DFT results

Formula; Symmetry; Case; Method; Remark; Result
ZnFeSn2O6; P1; Fe and Zn on each other's sites, charge: 0; r2SCAN+U; -; defect formation energy E_form of a closely spaced antisite pair 0.00 eV
zinc blende indium phosphide; -; substitutional Ce on the In site (Ce_In), at the allowed chemical potentials that minimize its formation energy; r2SCAN+rVV10 with HSE06 band edges; -; midgap formation energy 2.04 eV
CoBiSe; P213; self-localized hole; r2SCAN; no self-trapped carrier was found; polaron stabilization energy 0.00 eV
La3Ta0.5Sb0.5O7; Cmcm; disordered solid solution; r2SCAN; -; formation energy -3.40 eV atom⁻¹
Ag2ZnSiSe4; I-4; interstitial H, in the growth that favours it most; r2SCAN with HSE06 band edges; -; midgap formation energy 1.59 eV
AlGa3P4; I-42m; P vacancy (V_P); r2SCAN with HSE06 band edges; further charges may be stable; "(−1/−2) level relative to the valence band maximum 2.17 eV; (−1/−2) level's depth below the conduction band minimum 0.11 eV; (−2/−3) level relative to the valence band maximum 2.21 eV; (−2/−3) level's depth below the conduction band minimum 0.07 eV"
(100)-oriented L21 AlPd2Sc surface; -; top layer ScAl, then 2 Pd; r2SCAN; -; vacuum work function 3.54 eV
(01-15)-oriented Ni4BaO8 surface; R-3m; top layer 2 O, then 2 Ni, from the bulk band edges; r2SCAN; -; ionization potential 5.93 eV